| Compound | Space group | Functional | Remark | Result |
|---|---|---|---|---|
| Y3PdZn3Si2 | P-62m | r²SCAN | - | second-order elastic constant C11 139 GPa; second-order elastic constant C12 38.0 GPa; second-order elastic constant C13 87.6 GPa; second-order elastic constant C33 146 GPa; second-order elastic constant C44 80.0 GPa |
| Sr2MnO4 | P2_1/c | r2SCAN+U | - | second-order elastic constant C44 36.6 GPa; second-order elastic constant C55 35.8 GPa; second-order elastic constant C66 20.8 GPa; second-order elastic constant C15 -14.5 GPa; second-order elastic constant C25 0.5 GPa; second-order elastic constant C35 -2.6 GPa |
| Zr2NiSi3 | Fmmm | r²SCAN | - | second-order elastic constant C44 97.6 GPa; second-order elastic constant C55 101 GPa; second-order elastic constant C66 98.3 GPa |
| Sr2O(SO4) | C2/m | r²SCAN | elastically unstable | second-order elastic constant C46 -11.1 GPa |
| Pd2AuIn4 | R-3m | r²SCAN | - | second-order elastic constant C11 93.4 GPa; second-order elastic constant C12 86.1 GPa; second-order elastic constant C13 78.0 GPa; second-order elastic constant C33 139 GPa; second-order elastic constant C44 35.5 GPa; second-order elastic constant C14 3.0 GPa |
| Sc2Hf2Rh3 | R-3m | r²SCAN | - | second-order elastic constant C11 224 GPa; second-order elastic constant C12 97.6 GPa; second-order elastic constant C13 98.7 GPa; second-order elastic constant C33 165 GPa; second-order elastic constant C44 72.0 GPa; second-order elastic constant C14 25.4 GPa |
| Cr2Ni3Rh4 | C2/m | r²SCAN | - | second-order elastic constant C11 343 GPa; second-order elastic constant C12 156 GPa; second-order elastic constant C13 104 GPa; second-order elastic constant C22 300 GPa; second-order elastic constant C23 144 GPa; second-order elastic constant C33 345 GPa |
| Ni3Mn2Nb(PO4)6 | P1 | r2SCAN+U | - | second-order elastic constant C24 -10.6 GPa; second-order elastic constant C25 5.4 GPa; second-order elastic constant C26 14.8 GPa; second-order elastic constant C34 -9.9 GPa; second-order elastic constant C35 8.5 GPa; second-order elastic constant C36 11.0 GPa |